Calculated properties

Cr2FeCo9 (P4/mmm)
functional: DFT-r2SCAN
volume: 11 Å³/atom

ScHf7 (Immm)
functional: DFT-r2SCAN
plasma frequency: 2.25 eV
rms Fermi velocity: 3.20 ×10⁵ m/s
resistivity times mean free path: 32.8 ×10⁻¹⁶ Ω m²
lowest plasma frequency: 2.14 eV
highest plasma frequency: 2.35 eV
resistivity times mean free path along best axis: 31.0 ×10⁻¹⁶ Ω m²

CaNb(PO4)2 (C2/m)
functional: DFT-r2SCAN
distance to the next valence band of its spin: 2.59 eV

Y3In3USe8 (R-3m)
functional: r2SCAN+rVV10 shifted to the HSE06 gap
computed onset above band gap: 0.55 eV
onset of direct absorption at 10 per μm: 3.08 eV
direct absorption at 589 nm: 1.5 per μm
efficiency of an ideal solar cell 0.5 μm thick by direct absorption: 18.3 %

copper germanium telluride (Cu2GeTe3) (Imm2)
functional: r2SCAN+rVV10
mean Bader charge (Cu): 0.19 e
mean Bader charge (Ge): 0.39 e
mean Bader charge (Te): -0.26 e

CrH16C8O2Br2 (P-1)
functional: r2SCAN+rVV10 shifted to the HSE06 gap
refractive index at long wavelengths: 1.67
electronic permittivity: 2.80
refractive index at 589 nm: 1.69
birefringence at long wavelengths: 0.060
birefringence at 589 nm: 0.068
Abbe number: 48

LaCeAsO2 (I4mm)
functional: DFT-r2SCAN
distance to the next valence band: 0.00 eV

CeAl2Ge2 (P-3m1)
functional: DFT-r2SCAN
largest spin moment within a sphere: 1.01 μB